| compound | space group | functional | mean atomic volume [A^3/atom] |
|---|---|---|---|
| ZnBe2Te3 | Cmc21 | r²SCAN | 24 |
| Tc1 W1 | P4_2/mmc | r²SCAN | 15 |
| As2 Cd1 Mg1 P2 Si2 | P1 | r²SCAN | 22 |
| Fe1 Pd4 | I4/m | r²SCAN | 15 |
| B1 O4 V1 | I-4 | r²SCAN+U | 14 |
| Hf1 In11 O24 Sn4 | C2 | r²SCAN+rVV10 | 13 |
| barium acetylide (BaC2) | C2/m | r²SCAN+rVV10 | 23 |
| Al3 Na3 O12 Te2 | Ia-3d | r²SCAN | 11 |